{"formula": "(110)-oriented chalcopyrite zinc silicon diarsenide surface", "sg": "I-42d, no. 122", "case": "4.0 Å film", "xc": "PBE", "ionization potential [eV]": 5.44}
{"formula": "SnPtS2Se2", "sg": "Pm", "case": "sheet, 2 layers", "xc": "rev-vdW-DF2", "remark": "doubtful", "ionization potential [eV]": 6.20}